First-principles data

At the r²SCAN+rVV10 level, Os(0001) deposited on Nb3Pt(111) shows an ideal work of separation (W_sep) of 5.13 J/m^2, a shortest interfacial contact distance of 2.53 Å and a ΔΦ (Os relative to Nb3Pt) of 1.52 eV.
At the r²SCAN+rVV10 with HSE06 band edges level, AlN(10-10) covered by WC(10-10) (remark: this method failed a lab check: a barrier's change between two metals on one substrate) shows an n-type barrier height of 2.79 eV and a p-type barrier height of 2.85 eV.
According to r²SCAN+rVV10 with HSE06 band edges, the TiO2(110) [P42/mnm]/Si2N2O(110) interface has a valence band discontinuity ΔEv (positive if higher in TiO2) of -1.31 eV and a conduction band discontinuity ΔEc (positive if higher in TiO2) of -4.58 eV.
According to GGA-PBEsol, Mg2IrAl2 [P4/nmm] has a total magnetic moment per atom of 0.0 μB per atom.
According to r²SCAN+rVV10, F-43m GaP(110) on P21 Te2O5(001) has an ideal work of separation (W_sep) of 1.05 J/m^2, a shortest interfacial contact distance of 1.92 Å and an interfacial dipole of 0.160 eV.
At the r²SCAN with HSE06 band edges level, the Ti5Si3/In2AsP(110) metal-semiconductor junction (remark: this method failed a lab check: a barrier's change between two contacts on one III–V crystal; this method failed a lab check: a barrier's change between two nitrides or other such compounds on Si or Ge) shows an n-type barrier height of -0.230 eV and a p-type barrier height of 0.981 eV.
At the HSE06+SOC level, the Ga0.8125Al0.1875As/AlP heterojunction on GaAs(001) shows a conduction band discontinuity ΔEc (positive if higher in AlP) of -0.465 eV, a valence band discontinuity ΔEv (positive if higher in Ga0.8125Al0.1875As) of 0.817 eV, a calculated band gap of Ga0.8125Al0.1875As of 1.53 eV and a calculated band gap of AlP of 1.89 eV.
At the r²SCAN level, Lu on Ge(001) shows an interface energy per unit area of -3.52 J/m^2.
At the r²SCAN+rVV10 level, ZnSnP2(110) deposited on Sr2Nb2O7(010) shows an ideal work of separation (W_sep) of 0.850 J/m^2, a shortest interfacial contact distance of 2.20 Å and an interfacial dipole of 1.46 eV.
At the r²SCAN+rVV10 level, TaSi2(0001) deposited on VN(100) shows an ideal work of separation (W_sep) of 2.42 J/m^2, a shortest interfacial contact distance of 2.14 Å and a ΔΦ (TaSi2 relative to VN) of 0.623 eV.
According to r²SCAN+rVV10, Fm-3m CaF2(111) on Pmn21 Cu2MgSiSe4(010) has an ideal work of separation (W_sep) of 0.357 J/m^2, a shortest interfacial contact distance of 2.27 Å and an interfacial dipole of -0.506 eV.
At the r²SCAN level, trigonal NaSi2N3 [P31] shows a bulk modulus B of 198 GPa.